Simulation summary

In2RhLa (space group No. 63) by r2SCAN → bare conduction-electron plasma energy E_p 3.76 eV, smallest principal Drude plasma energy ħω_p 3.66 eV, energy of the lowest plasmon mode 12.55 eV, solar absorptance of an opaque sample 47 %, daylight transmission at 10 nm thickness 21 %, width of the hyperbolic region 0.00 eV
Sr2ScAg3Sb4 (space group P-4m2) by r²SCAN+rVV10 → bare conduction-electron plasma energy E_p 4.21 eV, smallest principal Drude plasma energy ħω_p 0.74 eV, energy of the lowest plasmon mode 11.96 eV, solar absorptance of an opaque sample 52 %, daylight transmission at 10 nm thickness 36 %, width of the hyperbolic region 0.86 eV
Zn3Pd4Ti2 (space group No. 12) by r2SCAN → bare conduction-electron plasma energy E_p 2.71 eV, smallest principal Drude plasma energy ħω_p 1.96 eV, energy of the lowest plasmon mode 11.81 eV, solar absorptance of an opaque sample 43 %, daylight transmission at 10 nm thickness 21 %, width of the hyperbolic region 0.00 eV
Ti4GeSi3 (space group P21/m) by r2SCAN → bare conduction-electron plasma energy E_p 2.32 eV, smallest principal Drude plasma energy ħω_p 2.26 eV, energy of the lowest plasmon mode 18.91 eV, solar absorptance of an opaque sample 46 %, daylight transmission at 10 nm thickness 27 %, width of the hyperbolic region 0.00 eV
Ca5Pd6Sn6 (space group Im-3m) by r2SCAN → bare conduction-electron plasma energy E_p 3.90 eV, energy of the lowest plasmon mode 12.58 eV, solar absorptance of an opaque sample 49 %, daylight transmission at 10 nm thickness 28 %, average interband contribution to Im(ε) in the 800–2500 nm range 14
Zn3Au2Ir (space group No. 65) by r2SCAN → bare conduction-electron plasma energy E_p 6.04 eV, smallest principal Drude plasma energy ħω_p 5.51 eV, energy of the lowest plasmon mode 12.97 eV, plasmonic FOM (−Re ε/Im ε) at 633 nm 0.65, solar absorptance of an opaque sample 32 %, daylight transmission at 10 nm thickness 31 %
Al3Ni (space group No. 86) by r2SCAN → bare conduction-electron plasma energy E_p 4.14 eV, smallest principal Drude plasma energy ħω_p 3.85 eV, energy of the lowest plasmon mode 17.35 eV, plasmonic FOM (−Re ε/Im ε) at 633 nm 0.48, solar absorptance of an opaque sample 28 %, daylight transmission at 10 nm thickness 16 %
PtYCa2 (space group No. 38) by r2SCAN → bare conduction-electron plasma energy E_p 3.10 eV, smallest principal Drude plasma energy ħω_p 2.30 eV, energy of the lowest plasmon mode 10.38 eV, plasmonic FOM (−Re ε/Im ε) at 633 nm 0.90, solar absorptance of an opaque sample 37 %, daylight transmission at 10 nm thickness 46 %
PtMg4 (space group No. 55) by r2SCAN → bare conduction-electron plasma energy E_p 6.36 eV, smallest principal Drude plasma energy ħω_p 5.71 eV, energy of the lowest plasmon mode 11.43 eV, plasmonic FOM (−Re ε/Im ε) at 633 nm 1.5, solar absorptance of an opaque sample 22 %, daylight transmission at 10 nm thickness 31 %
Sn3Pt2Ca2 (space group No. 12) by r2SCAN → bare conduction-electron plasma energy E_p 4.54 eV, smallest principal Drude plasma energy ħω_p 4.05 eV, energy of the lowest plasmon mode 12.83 eV, plasmonic FOM (−Re ε/Im ε) at 633 nm 0.35, solar absorptance of an opaque sample 40 %, daylight transmission at 10 nm thickness 29 %
Ga2Cu3Pt4 (space group No. 12) by r2SCAN → bare conduction-electron plasma energy E_p 5.99 eV, smallest principal Drude plasma energy ħω_p 4.32 eV, plasmonic FOM (−Re ε/Im ε) at 633 nm 0.53, solar absorptance of an opaque sample 35 %, daylight transmission at 10 nm thickness 29 %, width of the hyperbolic region 0.00 eV
IrRhCaP2 (space group No. 12) by r2SCAN → bare conduction-electron plasma energy E_p 3.53 eV, smallest principal Drude plasma energy ħω_p 2.17 eV, energy of the lowest plasmon mode 19.39 eV, solar absorptance of an opaque sample 52 %, daylight transmission at 10 nm thickness 36 %, width of the hyperbolic region 0.00 eV